DFT results

At the RPBE ΔSCF on r2SCAN+rVV10 geometries level, a Si atom (bonded to 4 Br, and to N of the surface) of intact adsorbed SiBr4 on bare TiN(100) (coverage 0.86 per nm²) (remark: its lab check passed, but had no case like this; partly dissociated, with a bond stretched by over 18%; at best metastable, as a reacted form is lower) shows a Si 2p3/2 binding energy (referenced to the Fermi level, calibrated to one measured line) of 100.83 eV. At the HSE06 level, a Va_O center in IGZO (space group P2/m, No. 10) (Ga and Zn ordered in rows, charge +1, spin 1/2, on the O site with 3 In and 1 Zn at a mean 2.12 Å, about Cs symmetry, nucleus: O with 1 Zn at 2.03 Å and 3 In at 2.13 to 2.19 Å, 3.94 Å from the atom with the most spin) (remark: this charge is never the stable one) shows a p contribution to the site's PAW-sphere spin magnetisation of 0.047 electrons. According to PBEsol ΔSCF on r2SCAN+rVV10 geometries, an O atom (bonded to 2 Si of the surface; one of 2 alike) of reacted RuO4 (split into ClO2Ru (with Cl from the slab, on Si) and 2 × O (on Si)) on Si(111) surface with each outermost Si atom capped by one Cl atom (at a coverage of 0.87/nm²) (remark: not checked against measurements; other products may be lower) has a chemical shift ΔEb of the oxygen 1s binding energy relative to oxygen bonded to ruthenium in RuO4 vapour of -2.72 eV. According to r2SCAN on HSE06 geometries, the P_Si–Va_Hf pair in hafnium orthosilicate (space group I41/amd, No. 141) (charge 0, spin 1/2, about C1 symmetry, nucleus: Hf with 8 O at 2.10 to 2.27 Å, 4.55 Å from the atom with the most spin) (remark: this charge is never the stable one; the isotropic part lacks core polarization) has an isotropic hyperfine coupling constant of ¹⁷⁷Hf of -1.48 MHz and an axial part (A∥ − A_iso)/2 of the ¹⁷⁷Hf hyperfine tensor of -0.05 MHz. At the HSE06 level, the N_As–Si_Ga pair in cubic gallium(III) arsenide (charge 0, spin 1/2, about Cs symmetry, nucleus: Ga with 4 As at 2.44 to 2.51 Å, 4.3 Å from the atom with the most spin, mean of 2 alike) (remark: this charge is never the stable one; probably depends on the cell's size) shows a site spin magnetisation (Voronoi-cell integration) of 0.028 electrons, a spin-up minus spin-down s occupation in the atom's PAW sphere of 0.013 electrons, a p contribution to the site's PAW-sphere spin magnetisation of 0.010 electrons and an atomic d spin population ρd (PAW sphere) of 0.001 electrons. At the HSE06 level, B on O's site in Aurivillius-phase SrBi2Ta2O9 (space group Cmc21) (on the 8b site with 1 Ta neighbours at a mean 1.89 Å) shows a distance between B and its nearest neighbor O in the +5 charge state of 1.35 angstrom, a B off-site displacement, q = +5 of 1.82 angstrom, a distance between B and its nearest neighbor Ta in the -3 charge state of 2.16 angstrom and a B off-site displacement, q = -3 of 0.63 angstrom. At the PBEsol level, Cl diffusion along the coincidence interface of Cu(111) with Ta-terminated WC-type TaN(0001) (domain-matched at 4:3 surface unit cells, 30° twist, TaN carrying strains of -0.6% and -0.6%) (remark: the same calculation in r2SCAN missed its lab check; an idealized interface; may depend on the cell's width) shows an energy change on segregation from the lowest-energy site in bulk Cu (negative if energetically favourable) of -0.89 eV. At the r2SCAN on HSE06 geometries level, a W_Ga center in α-gallium(III) nitride (charge +1, spin 1, about C3v symmetry, nucleus: Ga with 4 N at 1.94 to 1.98 Å, 3.28 Å from the atom with the most spin, mean of 3 alike) shows a nuclear quadrupole coupling constant (NQCC) of gallium-69 of 10.2 MHz and a site spin magnetisation (Voronoi-cell integration) of 0.015 electrons. At the r2SCAN+rVV10 level, a loss peak (mostly the O-H stretch of hydrogen-bonded OH bonded to Si) in the infrared difference spectrum (after less before, reacting groups only, field normal to the surface, 20 cm-1 line width) of the step O-H* + Hf(NMe2)4 → O-Hf(NMe2)3* + HNMe2 on OH-terminated 4H-SiC(0001) (one OH per surface Si atom) (cell area 1.0 nm²) (remark: an idealized termination; the product may have lower forms) shows a vibrational frequency in the harmonic approximation of 3641 cm⁻¹. At the r2SCAN level, 2H-CdSe (P6₃mc) with Br substituting for 1.39% of the Se, 2.4×10²⁰ cm⁻³ (neutral dopants in a periodic supercell, lattice constants fixed at the undoped r2SCAN+rVV10 values, without SOC) (remark: not checked against measurements) shows a theoretical energy gap of the pure host crystal of 1.120 eV. At the LC-ωPBE-D3(BJ)/SMD//B3LYP-D4 level, the aqueous cleavage of the Si-O bond of Si(SiH3)3-OH (a cluster model of silicon) by acid hydrolysis with H3O⁺ (1 M etchant, 3 more waters treated explicitly, associative channel) (remark: this method missed its lab check; no saddle was found, so a constrained structure stands in for it; in ωB97M-V/SMD it lies below a neighboring minimum, so is no barrier from that side; probably too high, as the hydronium must stay beside the bond) shows a first transition-state free energy referenced to the reactants at infinite separation (silicon–oxygen bond formation, 25 °C) of 72.7 kJ mol⁻¹. According to HSE06 ΔSCF on r2SCAN+rVV10 geometries, a Cl atom (in Cl2Ti; bonded to Ti; accepting an H bond from O; one of 2 alike) of the adsorbed product of the step O-H* + O-TiCl3* → (O)2TiCl2* + HCl (earlier: TiCl4 binds at O-H and loses Cl as HCl) on hydroxylated α-Al2O3(0001), with 15.3 bridging OH per nm² (coverage 0.73 per nm²) (remark: not checked against measurements; the product may have lower forms) has a chemical shift ΔEb of the chlorine 2p3/2 binding energy relative to chlorine bonded to titanium in TiCl4 vapour of -3.72 eV.